| formula | symmetry | theory | bulk modulus [GPa] |
|---|---|---|---|
| tetragonal MgAl$_{8}$ | I4/mmm | DFT (r2SCAN) | 82 |
| rhombohedral BaInPdCd | R3m | HSEsol | 45 |
| monoclinic ordered Cd$_{2}$Ta$_{0.5}$Nb$_{0.5}$N$_{3}$ | C2 | hybrid DFT (HSE06) | 123 |
| orthorhombic MgLi$_{2}$SiSe$_{4}$ | Pmn2$_{1}$ | PET-MAD-S 1.6 (machine-learned potential) | 35 |